DFT results

According to B2GP-PLYP-D3(BJ)//ωB97X-D3(BJ), gaseous CoH(cod)⁻ (doublet, anion of: (1,5-cyclooctadiene)hydridocobalt) has an electronic energy of the S = 3/2 state relative to the S = 1/2 state of 0.19 eV.